formula & symmetry & system & functional & remark & result \\
\hline
VSn$_3$S$_8$ & P2/m, No. 10 & -2.4% uniaxial strain along [010], other dimensions held & PBE+D3(BJ) & - & mean distance to the nearest neighbour 2.476 Å; shortest distance from S to its first shell of neighbours 2.367 Å; longest distance from S to its first shell of neighbours 2.601 Å \\
MgLu$_2$Ga & Fm$\bar{3}$m, No. 225 & on the lattice of MgLu2Al & PBEsol & - & mean distance to the nearest neighbour 3.075 Å; mean distance from the Ga site to its 8 nearest neighbours 3.075 Å \\
SbB$_5$P$_6$ & Amm2, No. 38 & on the lattice of AlB5P6 & PBE+D3(BJ) & - & mean distance to the nearest neighbour 1.876 Å; mean distance from the Sb site to its 3 nearest neighbours 2.288 Å \\
TaWTe$_4$ & P$\bar{6}$m2, No. 187 & +2.25% shear strain between [1-100] and [0001] & rev-vdW-DF2 & - & mean distance to the nearest neighbour 2.768 Å; shortest distance from Ta to its first shell of neighbours 2.788 Å; longest distance from Ta to its first shell of neighbours 2.795 Å \\
Sn$_5$Cd$_3$O$_8$ & Cm, No. 8 & +2.4% biaxial strain in the (001) plane, other dimensions held & rVV10 & - & mean distance to the nearest neighbour 2.162 Å; shortest distance from Cd to its first shell of neighbours 2.251 Å; longest distance from Cd to its first shell of neighbours 2.785 Å \\
gold(I) sulfate & Fddd, No. 70 & - & PBE+D3(BJ) & doubtful & mean distance to the nearest neighbour 1.665 Å; lattice constant b 11.48 Å; lattice constant c 16.07 Å; mean distance from the Au site to its 2 nearest neighbours 2.081 Å \\
Sn2CdO3 & Cmm2 & on the lattice of Sn2CuO3 & PBE+D3(BJ) & - & mean distance to the nearest neighbour 2.190 Å; mean distance from the Cd site to its 4 nearest neighbours 2.256 Å \\
HfVO$_4$ & P2$_1$/c, No. 14 & on the lattice of TiVO4 & PBEsol & - & mean distance to the nearest neighbour 1.887 Å; mean distance from the Hf site to its 6 nearest neighbours 2.011 Å \\
Mg$_2$Zn$_3$O$_5$ & R3m, No. 160 & -2.4% biaxial strain in the (0001) plane, other dimensions held & PBE & - & mean distance to the nearest neighbour 1.965 Å; shortest distance from Mg to its first shell of neighbours 1.950 Å; longest distance from Mg to its first shell of neighbours 1.968 Å \\
SnGeSb4S8 & - & sheet & PBE & - & mean distance to the nearest neighbour 2.626 Å; height between the outermost atoms 10.48 Å; lattice constant a 3.893 Å; lattice constant b 6.781 Å; mean distance from the S site to its first shell of neighbours 2.817 Å \\
CoAg$_2$ & P$\bar{3}$m1, No. 164 & on the lattice of CoCu2 & PBEsol & - & mean distance to the nearest neighbour 2.458 Å; mean distance from the Ag site to its 12 nearest neighbours 2.511 Å \\
MgCdAl4O8 & F-43m & on the lattice of MgZnAl4O8 & PBEsol & - & mean distance to the nearest neighbour 1.908 Å; mean distance from the Cd site to its 4 nearest neighbours 2.031 Å \\
TaAs & I41md & +1.6% biaxial strain in the (001) plane, other dimensions held & PBEsol & - & mean distance to the nearest neighbour 2.620 Å; shortest distance from As to its first shell of neighbours 2.620 Å; longest distance from As to its first shell of neighbours 2.640 Å \\
zinc-blende mercury telluride & - & on the lattice of CdTe & PBEsol & - & mean distance to the nearest neighbour 2.802 Å; mean distance from the Hg site to its 4 nearest neighbours 2.802 Å \\
TaVSe5 & I4mm & on the lattice of TaNbSe5 & PBEsol & - & mean distance to the nearest neighbour 2.401 Å; mean distance from the V site to its 5 nearest neighbours 2.413 Å \\
Mg$_2$ZnO$_3$ & P$\bar{6}$m2, No. 187 & +2.4% uniaxial strain along [1-100], other dimensions held & PBE & - & mean distance to the nearest neighbour 2.052 Å; shortest distance from Mg to its first shell of neighbours 2.052 Å; longest distance from Mg to its first shell of neighbours 2.166 Å \\
Ge$_2$Zn$_2$SeTe$_3$ & P4/mmm, No. 123 & on the lattice of Ge2Sn2SeTe3 & PBE & - & mean distance to the nearest neighbour 2.790 Å; mean distance from the Zn site to its 6 nearest neighbours 3.069 Å \\
Al2B2N3As & Amm2 & on the lattice of Al2B2N3P & PBE & - & mean distance to the nearest neighbour 1.774 Å; mean distance from the As site to its 2 nearest neighbours 1.917 Å \\
PtNiCu$_2$Al$_4$ & Pmmm, No. 47 & -3% biaxial strain in the (001) plane, other dimensions held & PBE & - & mean distance to the nearest neighbour 2.518 Å; shortest distance from Al to its first shell of neighbours 2.495 Å; longest distance from Al to its first shell of neighbours 3.161 Å \\
In$_2$Al$_2$PSb$_3$ & R3m, No. 160 & on the lattice of In2Al2AsSb3 & LDA & - & mean distance to the nearest neighbour 2.614 Å; mean distance from the P site to its 4 nearest neighbours 2.538 Å \\
LiGa$_3$ & Pm$\bar{3}$m, No. 221 & on the lattice of LuGa3 & PBEsol & - & mean distance to the nearest neighbour 2.930 Å; mean distance from the Li site to its 12 nearest neighbours 2.930 Å \\
HfNbS$_4$ & - & 2D form, +2% biaxial strain in its plane & PBE & - & mean distance to the nearest neighbour 2.517 Å; height between the outermost atoms 2.956 Å; shortest distance from Nb to its first shell of neighbours 2.505 Å; longest distance from Nb to its first shell of neighbours 2.515 Å \\
HfNbCN & P3m1, No. 156 & on the lattice of VNbCN & PBE & - & mean distance to the nearest neighbour 2.137 Å; mean distance from the Hf site to its 6 nearest neighbours 2.174 Å \\
HfGeSi$_2$O$_8$ & I$\bar{4}$m2, No. 119 & +2% biaxial strain in the (110) plane, other dimensions held & PBEsol & - & mean distance to the nearest neighbour 1.717 Å; shortest distance from O to its first shell of neighbours 1.637 Å; longest distance from O to its first shell of neighbours 1.668 Å \\